First-principles data

With G0W0@ωB97X-D3(BJ)//ωB97X-D3(BJ), we obtain for gaseous SiF2(OEt) (name: ethoxodifluorosilicon) (remark: not checked against measurements) an ionization energy of occupied level 7, counted from the highest, degenerate levels grouped of 15.0 eV, an ionization energy of occupied level 8, counted from the highest, degenerate levels grouped of 15.6 eV, an ionization energy of occupied level 9, counted from the highest, degenerate levels grouped of 15.9 eV, an ionization energy of occupied level 10, counted from the highest, degenerate levels grouped of 16.2 eV, an ionization energy of occupied level 11, counted from the highest, degenerate levels grouped of 16.6 eV and an ionization energy of occupied level 12, counted from the highest, degenerate levels grouped of 17.1 eV.
Calculations on an extra Ir atom in amorphous Hf2Si2O5N2 (charge +2, Fermi level at mid-gap, mean over cells' lowest sites) with PBEsol on r²SCAN geometries (remark: not checked against measurements; a learned potential made the glass) yield a solution energy referenced to bulk Ir of 3.87 eV and an incorporation energy relative to an isolated Ir atom of -4.51 eV.